Calculated properties

| Formula | Space group | Functional | Remark | Result |
|---|---|---|---|---|
| Ta5W | P4/mmm, No. 123 | HSEsol | without LO-TO splitting | top optical phonon 180 cm⁻¹ |
| LaGaAl | C2/m, No. 12 | r2SCAN+D4+SOC | - | energy of formation -0.63 eV per atom |